According to HSE06, the (101̄0) Sc₄RhInGa₂ surface in #166 (thickness t = 6.8 Å) (remark: doubtful: it includes the strain energy of another functional's geometry) has a surface energy of 1.30 J/m².